Within MACE-MPA-0 (machine-learned potential), monoclinic CrMoN₆Ti₄ in C2/m, No. 12 (remark: doubtful: the cell and its end members may not have kept one structure) is found to have an enthalpy of mixing ΔH_mix from the Immm end members Ti₂CrN₃ and Ti₂MoN₃ of 4.633 meV atom⁻¹.